Computed values

BaSiN2 (Cmce) was studied in phonons at Γ and the response to a field (r2SCAN+rVV10), where its static dielectric constant used in AMSET equals 14.6 and its effective energy of the polar optical phonons equals 47 meV.

Within r2SCAN meta-GGA, the Fe-Ga-Al compound FeGaAl (Pmmm) is found to have a calculated band gap of 0.0 eV.

the Sc-Ti-Al compound ScTi2Al5 (I4/mmm) was studied in isotropic Eliashberg theory in PBEsol, where its superconducting transition temperature from isotropic Eliashberg theory equals 0.0 K.

Within r2SCAN meta-GGA, Ta3NbS6 (P6322) is found to have a mass density of 7.47 g/cc, a decomposition energy ΔEd (compound minus competing phases) of -22 meV/atom and an atomisation energy per atom of 6.08 eV atom⁻¹.

Within r2SCAN+U+rVV10, the vanadium molybdenum oxide V3MoO6 (R32) is found to have a piezoelectric coefficient e33 along the direction of its maximum of 0.02 C m⁻², a maximum longitudinal piezoelectric coefficient d33 of 0.054 pC/N, a maximum shear piezoelectric coefficient of 0.8 pC/N, a piezoelectric d coefficient for hydrostatic loading of 0.0 pC/N and a maximum e31,f of 0.10 C m⁻².

the Zr-Tc-Zn compound Zr4TcZn3 (Im-3m) was studied in r2SCAN meta-GGA, where its atomic volume equals 18 Å³ per atom.

Within r2SCAN+rVV10, the cerium platinum antimonide Ce3Pt3Sb4 (I-43d) is found to have an atomic volume of 23 Å³ per atom.

Within r2SCAN meta-GGA, the calcium copper arsenide CaCuAs2 (Pnma) is found to have an intraband plasma energy at the r2SCAN level of 3.25 eV, a ρ(300 K) for 8 nm × 8 nm wire from r2SCAN of 56.4 uOhm cm, an electrical resistivity due to phonon scattering at 77 K, calculated with Ziman's formula and the r2SCAN functional of 11.09 uOhm cm, a r2SCAN Drude scattering time τ at room temperature of 7.6 fs, a phonon-limited temperature coefficient of resistivity α (r2SCAN, 300 K) of 0.353 % per K and a resistivity ratio of the least conductive to the most conductive direction at the r2SCAN level of 3.63.

Within r2SCAN+U, CrSnSbO6 (P42nm) is found to have a piezoelectric coefficient e33 along the direction of its maximum of 0.04 C m⁻², a maximum longitudinal piezoelectric coefficient d33 of 0.2 pC/N, a maximum shear piezoelectric coefficient of 0.4 pC/N, a piezoelectric d coefficient for hydrostatic loading of 0.1 pC/N, a minimum principal strain per unit electric field along the polar axis of -0.1 pC/N and a maximum e31,f of 0.06 C m⁻².

The (10-14) face of potassium yttrium telluride KYTe2 (R-3m) was studied in r2SCAN+rVV10, where its γ_surf equals 0.4 J/m^2.

The (001) face of calcium tungsten oxide Ca3WO6 (P21/c) was studied in r2SCAN+rVV10, where its γ_surf equals 1.3 J/m^2.

GaSiO3 (P-31m) was studied in HSE06 hybrid DFT, where its BTE-calculated κ_latt in the direction of easiest heat flow at room temperature (DFT-HSE06) equals 50.75 W/m·K.

Within r2SCAN meta-GGA, HfIr3 (Pm-3m) is found to have a net magnetization of 0.0 μB per atom.

the indium selenide In3Se4 (R-3m) was studied in DFT (PBEsol), where its ΔHf equals -0.5 eV atom⁻¹.

Within r2SCAN meta-GGA, the (20-21) face of rhenium carbide Re2C (P63/mmc) is found to have a γ_surf of 3.9 J/m^2.

Within r2SCAN+rVV10, the magnesium cadmium sulfide Mg2CdS3 (Fdd2) (remark: without LO-TO splitting) is found to have an ω_max(Γ) of 388 cm⁻¹.